{"formula": "the reaction SiN(CH3)2* → N(CH3)2* + Si* on Mo(110)", "xc": "harmonic transition-state theory on r²SCAN+rVV10//rev-vdW-DF2", "remark": "the same calculation in rev-vdW-DF2 missed its lab check on barriers", "log10 of the forward rate constant in s⁻¹ (200 °C)": 5.6, "log10 of the forward rate constant in s⁻¹ (300 °C)": 6.7, "log10 of the forward rate constant in s⁻¹ (400 °C)": 7.5, "log10 of the backward rate constant in s⁻¹ (300 °C, per site at unit coverages)": 4.5}
{"formula": "elementary step TiBr3* + * → TiBr2* + Br* on Al3Ti(110) with Al termination", "xc": "harmonic transition-state theory on optB88-vdW//rev-vdW-DF2", "remark": "the same calculation in rev-vdW-DF2 missed its lab check on barriers; the program warned about an electronic state; no saddle was found on the path", "log10 of the forward rate constant in s⁻¹ (200 °C)": 10.6, "log10 of the forward rate constant in s⁻¹ (300 °C)": 11.2, "log10 of the forward rate constant in s⁻¹ (400 °C)": 11.6}
{"formula": "the reaction Ru(chd)(CO)3* → Ru(CO)3* + chd* on Ru(0001) precovered with 3.8 NH per nm²", "case": "1.59 nm² cell, chd: 1,3-cyclohexadiene", "xc": "harmonic transition-state theory on RPBE//rev-vdW-DF2", "remark": "the barrier may be too high, as the path starts above the reactants' lowest state; only an estimate, as no saddle converged; may be too fast, as any rise to the separated fragments isn't counted", "log10 of the forward rate constant in s⁻¹ (200 °C)": -4.2, "log10 of the forward rate constant in s⁻¹ (300 °C)": -0.9, "log10 of the forward rate constant in s⁻¹ (400 °C)": 1.4, "log10 of the reaction probability per collision from the gas (300 °C, if the layer doesn't block it)": -16.7}
{"formula": "surface reaction Rh(CH3NC(CH3)NCH2)(CO)2* = Rh(CO)2* + CH3NC(CH3)NCH2* at Rh(111)", "xc": "harmonic transition-state theory on optB88-vdW//rev-vdW-DF2", "remark": "the same calculation in rev-vdW-DF2 missed its lab check on barriers; a bond is so stretched that an adsorbate may be little more than its pieces; a ligand is bound by another atom than usual", "log10 of the forward rate constant in s⁻¹ (200 °C)": 11.3, "log10 of the forward rate constant in s⁻¹ (300 °C)": 11.9, "log10 of the forward rate constant in s⁻¹ (400 °C)": 12.3}
{"formula": "CH3CHC* decomposition to CH2CHC* + H* over Mo/N-terminated β-Mo2N(001)", "xc": "harmonic transition-state theory on RPBE//rev-vdW-DF2", "log10 of the forward rate constant in s⁻¹ (200 °C)": 3.5, "log10 of the forward rate constant in s⁻¹ (300 °C)": 5.1, "log10 of the forward rate constant in s⁻¹ (400 °C)": 6.3}
{"formula": "step in which adsorbed AlH(CH3)2Br and adsorbed ScBr2 react to give adsorbed AlH(CH3)Br and adsorbed Sc(CH3)Br2 on Al/Sc-terminated Al3Sc(111)", "xc": "harmonic transition-state theory on r²SCAN+rVV10//rev-vdW-DF2", "remark": "the same calculation in rev-vdW-DF2 missed its lab check on barriers; the saddle is only one stage's, and another may be higher; DFT didn't follow the whole path", "log10 of the forward rate constant in s⁻¹ (200 °C, per site at unit coverages)": 5.2, "log10 of the forward rate constant in s⁻¹ (300 °C, per site at unit coverages)": 6.4, "log10 of the forward rate constant in s⁻¹ (400 °C, per site at unit coverages)": 7.3, "log10 of the backward rate constant in s⁻¹ (300 °C, per site at unit coverages)": 4.7}
{"formula": "the reaction Mo(CH3C(CH2)(CH3)N)((CH3)3CN)(N(CH3)2)2* → Mo((CH3)3CN)(N(CH3)2)2* + CH3C(CH2)(CH3)N* on Si-terminated hexagonal MoSi2(10-11)", "xc": "harmonic transition-state theory on optB88-vdW//rev-vdW-DF2", "remark": "the same calculation in rev-vdW-DF2 missed its lab check on barriers; the saddle has no imaginary mode on a rigid slab; the barrier may be too low, as DFT didn't follow the whole path", "log10 of the forward rate constant in s⁻¹ (200 °C)": 5.4, "log10 of the forward rate constant in s⁻¹ (300 °C)": 7.0, "log10 of the forward rate constant in s⁻¹ (400 °C)": 8.1, "log10 of the backward rate constant in s⁻¹ (300 °C, per site at unit coverages)": 0.7}
{"formula": "the reaction CH3NCH2* → CH3NCH* + H* on Si-terminated IrSi(011) (axes b < a < c)", "xc": "harmonic transition-state theory on RPBE//rev-vdW-DF2", "log10 of the forward rate constant in s⁻¹ (200 °C)": 9.9, "log10 of the forward rate constant in s⁻¹ (300 °C)": 10.5, "log10 of the forward rate constant in s⁻¹ (400 °C)": 10.9, "log10 of the backward rate constant in s⁻¹ (300 °C, per site at unit coverages)": 7.3, "log10 of the reaction probability per collision from the gas (300 °C)": -0.4}
{"formula": "the reaction SiH3N(C(CH3)(NCH3))(CH3)* → Me-amd* + SiH3* on Ru/Si-terminated CsCl-type RuSi(110)", "case": "Me-amd: N,N'-dimethylacetamidinate", "xc": "harmonic transition-state theory on optB88-vdW//rev-vdW-DF2", "remark": "the same calculation in rev-vdW-DF2 missed its lab check on barriers; it probably has a faster way to split", "log10 of the forward rate constant in s⁻¹ (200 °C)": 4.7, "log10 of the forward rate constant in s⁻¹ (300 °C)": 6.1, "log10 of the forward rate constant in s⁻¹ (400 °C)": 7.0, "log10 of the backward rate constant in s⁻¹ (300 °C, per site at unit coverages)": 4.9, "log10 of the reaction probability per collision from the gas (300 °C)": 0.0}
{"formula": "reaction Al(dmap)I2* → Al(dmap)I* + I* on Al-terminated θ-CuAl2(001)", "case": "dmap: 1-dimethylamino-2-propoxide", "xc": "harmonic transition-state theory on optB88-vdW//rev-vdW-DF2", "remark": "the same calculation in rev-vdW-DF2 missed its lab check on barriers", "log10 of the forward rate constant in s⁻¹ (200 °C)": 11.9, "log10 of the forward rate constant in s⁻¹ (300 °C)": 12.0, "log10 of the forward rate constant in s⁻¹ (400 °C)": 12.0, "log10 of the backward rate constant in s⁻¹ (300 °C, per site at unit coverages)": 12.0, "log10 of the reaction probability per collision from the gas (300 °C)": 0.0}
{"formula": "SiI3N(CH3)2* dissociation to N(CH3)2* + SiI3* on Mo3Si(110)-Si", "xc": "harmonic transition-state theory on r²SCAN+rVV10//rev-vdW-DF2", "remark": "the same calculation in rev-vdW-DF2 missed its lab check on barriers; an adsorbate has partly split", "log10 of the forward rate constant in s⁻¹ (200 °C)": 9.1, "log10 of the forward rate constant in s⁻¹ (300 °C)": 9.8, "log10 of the forward rate constant in s⁻¹ (400 °C)": 10.3}
{"formula": "scission of surface-bound Ti(NH)I3 into surface-bound TiI3 and NH on the N/Ti termination of TiN(100)", "xc": "harmonic transition-state theory on r²SCAN+rVV10//rev-vdW-DF2", "remark": "the same calculation in rev-vdW-DF2 missed its lab check on barriers", "log10 of the forward rate constant in s⁻¹ (200 °C)": -15.9, "log10 of the forward rate constant in s⁻¹ (300 °C)": -10.8, "log10 of the forward rate constant in s⁻¹ (400 °C)": -7.2, "log10 of the backward rate constant in s⁻¹ (300 °C, per site at unit coverages)": 5.2}